Calculated properties

Compound	Space group	System	measured	Method	Remark	Result
clean Si(001)-2×1	-	reaction Ge2H6(g) → GeH3* + GeH3* (dissociative adsorption; the two halves go to facing atoms of two dimer rows) at whichever two nearby dimer atoms give the lowest path (bare Si and bare Si), 2.36 nm² cell	-	r2SCAN+rVV10	a state with two lone dangling bonds may have a lower, spin-polarized form	ZPE correction to the reaction energy, separated reactants → product 0.04 eV
N at the fcc Rh Σ9 (221)[1-10] symmetric tilt GB	-	one impurity atom per 0.87 nm²	-	PBEsol	the same calculation in r2SCAN missed its lab check	solute binding energy at the most stable site relative to an interstitial site in bulk Rh, negative if bound -1.09 eV
Ti-alloyed polar Pca2₁ ZrO2 with Ti on 6.25% of cation sites	-	(001) film, -3% biaxial strain, one Zr30Ti2O64 SQS	-	r2SCAN+rVV10	-	cell volume normalised by the number of cation sites 32.26 Å3; average anion off-centering along the polar direction, relative to the fluorite sites 0.317 angstrom; average biaxial film stress σ_f (compressive negative) -14.6 GPa
F(ads) layer on Si/Ti-terminated TiSi2(131) (C54 structure with a < b < c)	-	1.11 nm² of surface per periodic cell	-	harmonic free energies on r2SCAN+rVV10//rev-vdW-DF2	not checked against measurements; rough, and ignores reactions; a lower bound, as no denser layer was counted	equilibrium coverage at 200 °C and 10 Pa F2 18.1 per nm²; equilibrium coverage at 300 °C and 10 Pa F2 18.1 per nm²; equilibrium coverage at 400 °C and 10 Pa F2 18.1 per nm²
amorphous Si3N4 with 4.3 NH2 and 4.3 NH per nm²	-	GeCl4 adsorbed, 1.16 nm² cell	-	HSE06-D3(BJ)//r2SCAN+rVV10	not checked against measurements; includes a surface proton's move; one patch of a glass that a learned potential made; the slab has a lower form	energy of molecular adsorption, with negative values meaning bound -1.35 eV
InGaZnO4	P2/m, No. 10	Mg–Ga defect pair (Mg_{Zn}–Ga_{Zn}), Ga and Zn ordered in rows, charge +1, atom: O with 3 Ga at 1.86 to 2.37 Å and 1 Mg at 1.99 Å, 1.9 Å from the defect	-	r2SCAN ΔSCF	such values missed their lab check	O 1s core-level shift relative to the same site in the perfect crystal 0.66 eV; O 1s XPS chemical shift vs. the mean of all oxygen sites in the defect-free crystal 0.73 eV; initial-state contribution to the O 1s core-level shift relative to the same site in the perfect crystal 0.44 eV; final-state relaxation contribution to the O 1s BE shift from the perfect-lattice value at the same site 0.22 eV
gaseous TaClBr2⁻	-	quartet, anion of: dibromochlorotantalum	-	ωB97X-D3(BJ)	-	zero-point vibrational energy 0.057 eV
zinc-blende GeSi	F-43m	Hf on Si's site, ordered model, neutral, 1e20 defects/cm³	-	PBEsol (partly with r2SCAN force constants) + T-matrix and Boltzmann transport	the same calculation in r2SCAN missed its lab check; from a small supercell, whose images affect the defect strongly; the real, disordered material conducts heat much less well	relative decrease in lattice thermal conductivity κ_L at 300 K 74 %; extra thermal resistivity at T = 300 K 27 m K/kW
conversion of adsorbed C2H5 and adsorbed oxygen into adsorbed C2H4 and adsorbed OH on Ir(111)	-	-	-	RPBE//rev-vdW-DF2	-	activation barrier with respect to the separately adsorbed reactants 1.38 eV
dissociative electron attachment to gas-phase Fe(CO)2 producing Fe(CO)⁻ and CO	-	-	-	PBE0-D3(BJ)//ωB97X-D3(BJ)	not checked against measurements	0 K thermochemical limit for the reaction 0.60 eV
MgIn3	Pm-3m, No. 221	-	a = 4.6 Å (L1_2 (AuCu3 type))	PBEsol	-	cell parameter a 4.573 angstrom
wet-etch step in which liquid water breaks the Si-C bond of Si(CH2SiH3)(OH)2-CH2SiH3 (cluster model for SiC or SiCO)	-	pure water, 3 explicit water molecules added, direct reaction, no adduct formed	-	ωB97M-V/SMD//B3LYP-D4	this method missed its lab check	overall free-energy barrier ΔG‡ (25 °C, largest climb from the reactants or any earlier minimum) 189.2 kJ mol⁻¹; per-bond log10 TST rate (rate in s⁻¹) in water alone at T = 25 °C -20.3
Ge-alloyed polar Pca2₁ Hf0.5Zr0.5O2 with Ge on 6.25% of cation sites	-	(111) film, +2% biaxial strain, one Hf15Zr15Ge2O64 SQS	-	r2SCAN+rVV10	not checked against measurements	calculated electronic band gap (counting any defect levels) 4.44 eV
substitutional Ni at the Mo site 5.0 Å below the Si-terminated (112) surface of tetragonal MoSi2	-	-	-	RPBE on rescaled rev-vdW-DF2 geometries	the same calculation in rev-vdW-DF2 missed its lab check on pure metals	substitutional formation energy referenced to ferromagnetic solid Ni and to solid Mo 1.80 eV
tBuCOOH adsorbed on amorphous SiO2 with 2.1 OSiMe3 and 2.1 OH per nm²	-	molecular adsorption, coverage 0.69 nm⁻²	-	RPBE-D3//r2SCAN+rVV10	not checked against measurements; distant slab atoms move, so it may depend on the cell's size; one small patch, and a learned potential made the glass; the surface is metastable, as it has a lower form; at best metastable, as a reacted form is lower in r2SCAN+rVV10	adsorption energy E_ads (negative = exothermic) -0.71 eV
4H-SiC	-	H–C defect pair (H_{i}–C_{Si}), 4H polytype, charge +1, Cs symmetry, local vibrational mode: the 2nd highest of 6	-	PBEsol at r2SCAN's lattice	may lie within the host's longitudinal optical band	harmonic wavenumber for a supercell of 96 lattice sites with single-k-point sampling 1014 cm^-1
gas-phase reaction BH2N(C(CH3)(NCH3))(CH3) → BH2N(C(CH3)(N))(CH3) + CH3	-	-	-	a collision-limit estimate on ωB97M-V//PBE0-D3(BJ) with Lindemann falloff	not checked against measurements	log10 of the upper-bound rate coefficient in s⁻¹ (300 °C, 100 Pa N2 buffer gas) -10.9
gas-phase reaction B(OiPr)3 + NH3 → B(NH2)(OiPr)2 + iPrOH	-	-	-	PBE0-D3(BJ)	not checked against measurements	ΔH_298K for the reaction 36.1 kJ mol⁻¹; reaction entropy at 298 K and 1 bar 47 J/(mol K)
H3PO4-mediated Si–O bond scission in the SiO2 model cluster Si(OSiH3)2(OH)-OSiH3 in water	-	plus 3 explicit H2O, etchant conc. 1 M, proceeding associatively	-	PBE0-D3(BJ)/SMD//B3LYP-D4	this method missed its lab check; the change with temperature is unreliable	log10 of the Eyring rate constant per bond (s⁻¹) at 80 °C and 1 M etchant -0.2; log10 of the Eyring rate constant per bond (s⁻¹) at 160 °C and 1 M etchant 0.1
Cl_i in a-In-Ga-Zn-O (In:Ga:Zn = 10:1:1)	-	at a site where it rests at charge -1 as a chloride ion, with Cl bonded to In at 2.59 Å, In at 2.82 Å, In at 2.86 Å, In at 2.91 Å, Fermi level at the conduction band minimum, against ½Cl2	-	HISS	a learned potential made the glass; not checked against measurements; one site in one model	formation energy of the defect in the -1 charge state -0.34 eV
(001)-oriented polar orthorhombic Hf0.5Zr0.5O2 (space group Pca2_1) between short-circuited (110)-oriented platinum electrodes	-	8 cation planes thick, ordered alloy, fcc Pt strained to fit the film, abrupt single-domain model, polarization counted from cubic fluorite, polarized from bottom to top, with one O vacancy in the outermost layer at the bottom interface, one per 79 Å², neutral cell, planes counted from the interface that the polarization points away from	-	r2SCAN+rVV10	not checked against measurements; the electrode is strained by up to 5.7%; an electrode reconstructed	average atoms-in-molecules (AIM) charge per cation in cation layer 7 2.67 e; average atoms-in-molecules (AIM) charge per cation in cation layer 8 2.51 e
gas-phase reaction SiF(CH3)3 → Si(CH2)(CH3)2 + HF	-	-	-	ωB97M-V//PBE0-D3(BJ)	this method missed its lab check on main-group barriers; the saddle lies below the separated products	ΔH‡_298 (single step) 336.2 kJ mol⁻¹
gaseous GeH3(OH)	-	name: hydroxygermane	-	ωB97X-D3(BJ)	-	θ_max(H–Ge–O) 110 deg
a-In-Zn-O (In:Zn = 1:3) containing an H_i defect	-	structure 5, 153 atoms per cell, E_F = E_C, μ = ½E(H2)	-	r2SCAN	a learned potential made the glass; not checked against measurements	formation energy of the most favorable site in the +1 charge state -1.49 eV; E_form at the most stable site (q = -1, hydride only for q = -1) 1.30 eV; most-stable-site formation energy (charge -1, OH plus two adjacent trapped electrons) 0.51 eV